Computed values

We ran PET-OMat-S (machine-learned potential) on GeSi3C4 (space group P-4m2) (+1.5% uniaxial strain along [001]) and found that its ΔE vs. the undeformed cell is 2.301 meV/atom and its uniaxial normal stress (compression negative) is 4.567 GPa.
We ran PBEsol on trigonal Al3PAs2 (space group P3m1) (+1.6% biaxial strain in the (0001) plane) and found that its ΔE vs. the undeformed cell is 5.687 meV/atom and its average in-plane stress (tensile positive) is 2.551 GPa.
When rhombohedral ZnCdTe2 (space group R3m) (+2.25% shear strain between [1-100] and [0001]) is calculated with PBEsol+D3(BJ), the ΔE vs. the undeformed cell is 0.719 meV/atom and the shear stress τ is 0.341 GPa.
We ran LDA on tetragonal Sn2ZnHgSb4 (space group I-4) (+3% shear strain between [110] and [001]) and found that its ΔE vs. the undeformed cell is 2.542 meV/atom and its shear stress τ is 0.835 GPa.
When rhombohedral ZnSnF6 (zinc hexafluorostannate) (space group R-3) (-1.5% biaxial strain in the (0001) plane) is calculated with PBEsol, the ΔE vs. the undeformed cell is 0.468 meV/atom and the average in-plane stress (tensile positive) is -0.379 GPa.
When β-cristobalite silicon(IV) oxide (space group I-42d) (+1.5% shear strain between [110] and [001]) is calculated with non-SCC DFTB (tight binding), the ΔE vs. the undeformed cell is 0.250 meV/atom and the shear stress τ is 0.389 GPa.
When Sc2FeRuIn2 (space group Amm2) (+3.6% uniaxial strain along [100]) is calculated with optB86b-vdW, the ΔE vs. the undeformed cell is 10.62 meV/atom and the uniaxial normal stress (compression negative) is 5.442 GPa.
When trigonal MoW3S3Se5 (space group P3m1) (+1% biaxial strain in the (0001) plane) is calculated with PET-OMAD-S+D3(BJ) (machine-learned potential), the ΔE vs. the undeformed cell is 3.069 meV/atom and the average in-plane stress (tensile positive) is 2.700 GPa.
When orthorhombic Ga3Ir3TiHf2Mg3 (space group Imm2) (+3.6% biaxial strain in the (001) plane, other dimensions held) is calculated with PBEsol, the ΔE vs. the undeformed cell is 37.14 meV/atom and the average in-plane stress (tensile positive) is 9.725 GPa.
When Ruddlesden-Popper Ba2SnO4 (space group I4/mmm) (+4.5% shear strain between [001] and [100]) is calculated with CHGNet 0.3.0 (machine-learned potential), the ΔE vs. the undeformed cell is 3.633 meV/atom and the shear stress τ is 1.517 GPa.
When rhombohedral GaIn4P2Sb3 (space group R3m) (+1.6% biaxial strain in the (0001) plane) is calculated with PET-OMat-S (machine-learned potential), the ΔE vs. the undeformed cell is 4.245 meV/atom and the average in-plane stress (tensile positive) is 1.334 GPa.
When wurtzite beryllium monoxide (+2% biaxial strain in the (10-10) plane, other dimensions held) is calculated with Tersoff (force field), the ΔE vs. the undeformed cell is 9.664 meV/atom and the average in-plane stress (tensile positive) is 10.01 GPa.
When Rb2TeO2F4 (space group I4/m) (-0.8% uniaxial strain along [001]) is calculated with MS-PBEl, the ΔE vs. the undeformed cell is 0.153 meV/atom and the uniaxial normal stress (compression negative) is -0.127 GPa.
We ran PET-OMat-S+D3(BJ) (machine-learned potential) on rhombohedral GaScN2 (space group R-3m) (+2% uniaxial strain along [0001]) and found that its ΔE vs. the undeformed cell is 4.544 meV/atom and its uniaxial normal stress (compression negative) is 7.032 GPa.
We ran SCAN+rVV10 on zinc-blende ZnTe (+4.5% shear strain between [001] and [110]) and found that its ΔE vs. the undeformed cell is 5.716 meV/atom and its shear stress τ is 1.536 GPa.
When tetragonal HgK2SiSe4 (space group I-42m) (-2.4% uniaxial strain along [001]) is calculated with LDA, the ΔE vs. the undeformed cell is 3.532 meV/atom and the uniaxial normal stress (compression negative) is -1.722 GPa.
When orthorhombic AgAlO2 (silver aluminium oxide) (space group Pna2_1) (+4.5% uniaxial strain along [001], other dimensions held) is calculated with r2SCAN, the ΔE vs. the undeformed cell is 15.63 meV/atom and the uniaxial normal stress (compression negative) is 8.645 GPa.
When monoclinic CoAsO4 (space group C2/m) (+1.2% biaxial strain in the (100) plane) is calculated with r2SCAN+D3(BJ), the ΔE vs. the undeformed cell is 4.897 meV/atom and the average in-plane stress (tensile positive) is 6.250 GPa.
When delafossite CuAlO2 (space group R-3m) (+3% biaxial strain in the (10-10) plane) is calculated with rigid-ion Morse (force field), the ΔE vs. the undeformed cell is 26.51 meV/atom and the average in-plane stress (tensile positive) is 13.22 GPa.
We ran GFN1-xTB (tight binding) on tetragonal SiC (carborundum) (space group P4_2/mnm) (-2% uniaxial strain along [100]) and found that its ΔE vs. the undeformed cell is 4.467 meV/atom and its uniaxial normal stress (compression negative) is -6.004 GPa.
We ran PBEsol on orthorhombic AgCu3Cs4 (space group Pmm2) (+2% biaxial strain in the (001) plane, other dimensions held) and found that its ΔE vs. the undeformed cell is 2.831 meV/atom and its average in-plane stress (tensile positive) is 0.593 GPa.
We ran r2SCAN on monoclinic In3AlNP3 (space group Cm) (+1.2% shear strain between [100] and [010]) and found that its ΔE vs. the undeformed cell is 0.309 meV/atom and its shear stress τ is 0.387 GPa.
We ran PBEsol on orthorhombic LaSe2 (lanthanum diselenide) (space group Immm) (+0.75% biaxial strain in the (010) plane) and found that its ΔE vs. the undeformed cell is 0.822 meV/atom and its average in-plane stress (tensile positive) is 0.614 GPa.
When 1T-hafnium(IV) selenide (+1.6% uniaxial strain along [1-100], other dimensions held) is calculated with rVV10, the ΔE vs. the undeformed cell is 2.268 meV/atom and the uniaxial normal stress (compression negative) is 1.741 GPa.